Si dangling bond (backed by two Ge and one Si) with added NH2 near the interface of HfO2/SiO2 on Si0.75Ge0.25(001) strained to Si, 0.6 Å into the Si0.75Ge0.25 from interface 4, lower (001) face of Si0.75Ge0.25 against SiO2 by DFT (r2SCAN) (remark: one site in one model; shallow levels aren't counted; a lower structure may be missing; the passivant also bonds to other atoms) => stable charge state across the Si0.75Ge0.25 band gap 0.00 e
O vacancy near the SiO2/Si0.75Ge0.25(110) interface, with Si0.75Ge0.25 strained to Si, interface 2, depth 0.9 Å into a-SiO2, 2 silicon neighbors by DFT (r2SCAN) (remark: one site in one model; shallow levels aren't counted) => stable charge state across the Si0.75Ge0.25 band gap 0.00 e